Computed values

Q: What does r2SCAN+rVV10 give for the band of the torsion of OH bonded to Si (mixed with the bend of SeH bonded to Hf; one mode per cell) at the reacting site after the step O-HfCl3* + H2Se → O-HfCl2(SeH)* + HCl (earlier: HfCl4 binds at O-H and loses Cl as HCl) on α-cristobalite SiO₂(101) slab bearing 4.9 single silanols (≡Si-OH) per square nanometer of surface (simulation cell of 1.6 nm²) (remark: the product may have lower forms; less sure, as it couples to atoms that were held)?
A: The share of the named motion in the band is 72 %.

Q: What does r2SCAN+rVV10 give for the band of the bend of NH bonded to two Hf and Si (mixed with the Si-N stretch of NH bonded to two Hf and Si; rock of CH3 bonded to Si; the lower in wavenumber of 2 such; 2 modes per cell) at the reacting site after the step N-H* + SiMe3(NMe2) → N-SiMe3* + HNMe2 on aminated monoclinic HfO₂(001) with 3.8 bridging NH₂ and 3.8 bridging OH per square nanometre (simulation cell of 1.1 nm²) (remark: the product may have lower forms)?
A: The share of the named motion in the band is 54 %.